Calculated properties

PBEsol ΔSCF on r²SCAN+rVV10 geometries predicts that a surface Ir atom (bonded to 9 Ir, and to Cl of the adsorbate; 1.2 Å below the adsorbate-free surface's top heavy atom; one of 2 alike) beside intact adsorbed BCl3 on 0.25 ML O(fcc)/Ir(111)-(2×2) (surface coverage 0.98 nm⁻²) (remark: its lab check passed, but had no case like this; partly dissociated, with a bond stretched by over 18%; a bond of the surface opens) has a core-level Ir 4f7/2 binding energy (from the Fermi level, calibrated to one measured line) of 60.52 eV and a core-level Ir 4f7/2 binding-energy shift (relative to the substrate's own line) of -0.29 eV.